- cyclo[C(C(C)(CH2))CHCHCCHCH](ads) + O(ads) → cyclo[C(C(C)(CH))CHCHCCHCH](ads) + OH(ads) on Ru(10-11): harmonic transition-state theory on rev-vdW-DF2 (remark: this method missed its lab check on barriers) log10 of the forward rate constant in s⁻¹ (200 °C, per site at unit coverages) -3.2, log10 of the forward rate constant in s⁻¹ (300 °C, per site at unit coverages) -0.3, log10 of the forward rate constant in s⁻¹ (400 °C, per site at unit coverages) 1.8, log10 of the backward rate constant in s⁻¹ (300 °C, per site at unit coverages) 4.0
- metal–ligand bond scission in the adsorbed Mo(acac)3 precursor giving surface-bound Mo(acac)2 and acac species on Mo(110), acac: acetylacetonate: harmonic transition-state theory on rev-vdW-DF2 (remark: this method missed its lab check on barriers; the barrier may be too low, as DFT didn't follow the whole path; an earlier saddle may be higher) log10 of the forward rate constant in s⁻¹ (200 °C) 2.2, log10 of the forward rate constant in s⁻¹ (300 °C) 4.1, log10 of the forward rate constant in s⁻¹ (400 °C) 5.5, log10 of the backward rate constant in s⁻¹ (300 °C, per site at unit coverages) -6.1, log10 of the reaction probability per collision from the gas (300 °C) 0.0
- Al(CH3)2* dissociation into Al(CH3)* and CH3* on Rh(211): harmonic transition-state theory on optB88-vdW//rev-vdW-DF2 (remark: the same calculation in rev-vdW-DF2 missed its lab check on barriers) log10 of the forward rate constant in s⁻¹ (200 °C) 12.6, log10 of the forward rate constant in s⁻¹ (300 °C) 12.6, log10 of the forward rate constant in s⁻¹ (400 °C) 12.6, log10 of the backward rate constant in s⁻¹ (300 °C, per site at unit coverages) 5.5
- elementary step CH3C(C)N* + * → CH2C(C)N* + H* on Al3Ta(110) with Al termination: harmonic transition-state theory on r2SCAN+rVV10//rev-vdW-DF2 (remark: the same calculation in rev-vdW-DF2 missed its lab check on barriers) log10 of the forward rate constant in s⁻¹ (200 °C) -2.5, log10 of the forward rate constant in s⁻¹ (300 °C) 0.1, log10 of the forward rate constant in s⁻¹ (400 °C) 1.9, log10 of the backward rate constant in s⁻¹ (300 °C, per site at unit coverages) 8.3
- P(CH3)2* fragmentation step giving PCH3* + CH3* on a θ-CuAl2(001) slab terminated by Al: harmonic transition-state theory on optB88-vdW//rev-vdW-DF2 (remark: the same calculation in rev-vdW-DF2 missed its lab check on barriers) log10 of the forward rate constant in s⁻¹ (200 °C) -0.7, log10 of the forward rate constant in s⁻¹ (300 °C) 1.8, log10 of the forward rate constant in s⁻¹ (400 °C) 3.6, log10 of the backward rate constant in s⁻¹ (300 °C, per site at unit coverages) -3.9
- the reaction Co(CO)3(NO)* → Co(CO)2(NO)* + CO* on Si-terminated CoSi2(111): harmonic transition-state theory on r2SCAN+rVV10//rev-vdW-DF2 (remark: the same calculation in rev-vdW-DF2 missed its lab check on barriers; the saddle is mainly another motion than the bond's breaking; a reactant or product has no intact minimum) log10 of the forward rate constant in s⁻¹ (200 °C) 6.4, log10 of the forward rate constant in s⁻¹ (300 °C) 7.4, log10 of the forward rate constant in s⁻¹ (400 °C) 8.1, log10 of the reaction probability per collision from the gas (300 °C) -5.7
- the reaction NH2NH* → NH2N* + H* on Ir(211): harmonic transition-state theory on r2SCAN+rVV10//rev-vdW-DF2 (remark: the same calculation in rev-vdW-DF2 missed its lab check on barriers) log10 of the forward rate constant in s⁻¹ (200 °C) 3.3, log10 of the forward rate constant in s⁻¹ (300 °C) 5.2, log10 of the forward rate constant in s⁻¹ (400 °C) 6.5, log10 of the backward rate constant in s⁻¹ (300 °C, per site at unit coverages) -0.7
- the reaction Ta(NH3)Cl4* → Ta(NH2)Cl4* + H* on N-terminated ε-TaN(10-11): harmonic transition-state theory on r2SCAN+rVV10//rev-vdW-DF2 (remark: the same calculation in rev-vdW-DF2 missed its lab check on barriers) log10 of the forward rate constant in s⁻¹ (200 °C) 2.2, log10 of the forward rate constant in s⁻¹ (300 °C) 4.1, log10 of the forward rate constant in s⁻¹ (400 °C) 5.4
- surface reaction CH2N* → HCN* + H* on the Ni-terminated δ-Ni2Si(100) surface (axes b < a < c): harmonic transition-state theory on optB88-vdW//rev-vdW-DF2 (remark: the same calculation in rev-vdW-DF2 missed its lab check on barriers) log10 of the forward rate constant in s⁻¹ (200 °C) 5.6, log10 of the forward rate constant in s⁻¹ (300 °C) 6.9, log10 of the forward rate constant in s⁻¹ (400 °C) 7.8, log10 of the backward rate constant in s⁻¹ (300 °C, per site at unit coverages) 8.3